First-principles data

tantalum ditelluride (TaTe2), atomically thin sheet by revPBE -> WF 4.27 eV
hexagonal NbWS2Te2 [P-6m2] by PBE+D3(BJ) -> enthalpy of formation -0.64 eV atom⁻¹
monoclinic manganese chloride (MnCl2) [C2/m], -3% biaxial strain parallel to (001), zero out-of-plane strain by LDA -> net spin moment 0.00 Bohr magnetons per atom
AuSn2Sb2 [Aea2], -2% biaxial strain in the (001) plane by r2SCAN (remark: doubtful: it relaxed to a cell whose proportions differ from the given one's by over 8%) -> V/N 27.2 Å^3/atom